With PBEsol, we obtain for the (110) facet of Cs2PtF6 (cesium hexafluoroplatinate(IV)) (Fm-3m) (9.5 Å film) an ionization potential of 6.50 eV.
Calculations on SnO (tin monoxide) (Pca21) with HSE06 yield an electron effective mass of 0.47 m_e.
Calculations on L12 Co3Ta (Pm-3m) with PBEsol yield a density of states within about 0.4 eV of the Fermi level of 1.069 states/eV per atom.
Calculations on the AgHfPd2 (110) surface (P4/mmm) (9.6 Å film) with LDA yield a work function of 4.50 eV.
Calculations on GaNbPd (I4mm) with optB86b-vdW (remark: doubtful: it includes the strain energy of another functional's geometry) yield a formation energy of -0.45 eV/atom.
Calculations on the (111) surface of Hf6In2S (Fm-3m) (5.3 Å film) with r²SCAN+D3(BJ) yield a surface energy of 2.17 J/m2.
With PET-OMat-S (machine-learned potential), we obtain for Co2Ni7Pt2 (C2/m) a shear modulus (Hill average) of 86.47 GPa, a Young's modulus (Hill average) of 227.2 GPa, a Poisson's ratio (Hill average) of 0.314, a longitudinal speed of sound in a polycrystal of 5.200 km/s, a transverse speed of sound in a polycrystal of 2.708 km/s and an elastic Debye temperature of 396.7 K.
Calculations on a Sb-for-Pb substitution (9-fold site) in FPb3Sr5 (Fmmm) (1 in 12) with r2SCAN yield a lattice constant a of 12.32 Å, a lattice constant b of 12.29 Å, a lattice constant c of 15.96 Å, a mean distance from the doped site to its 9 nearest neighbours of 3.441 Å and a change in volume per atom of -0.485 %.
Calculations on Bi2PSbSn2Zn2 (P1) with PBEsol yield a computed band gap of 0.00 eV.
Calculations on a neutral Hf vacancy (site 1 of 4) in Hf4ZrSSe9 (P3m1) (45-atom cell) with LDA (remark: doubtful) yield a net spin moment of the cell of 0.034 μB.
With HSE06, we obtain for neutral Ge on the Sn site (site 2 of 3) in Ge3Se5Sn3Te (P3m1) (36-atom cell) a computed widest gap near the Fermi level of 0.340 eV and a computed gap between filled and empty levels of 0.340 eV.
Calculations on the SbTeY2 (11-20) surface (R-3m) (8.6 Å film) with r2SCAN yield a density of states within about 0.2 eV of the Fermi level of 0.614 states/eV per atom.
With HSE06, we obtain for a C-for-N substitution (site 2 of 7) in N7Ti4VZr2 (Imm2) (7.14% C) a density of states within about 0.4 eV of the Fermi level of 0.344 states/eV per atom.
Calculations on the ordered Cs0.2Rb0.8I (100) surface (Immm) (7.8 Å film) with HISS+SOC yield an ionization potential of 5.75 eV.
With HSE06, we obtain for the (100) surface of Pd4AgSn (C2/m) (12.6 Å film) a computed band gap of 0.00 eV.
With HSEsol+SOC, we obtain for a sheet of Hf2Pt3S7Se3 (Cm) (1 layer) an electron affinity of 4.55 eV.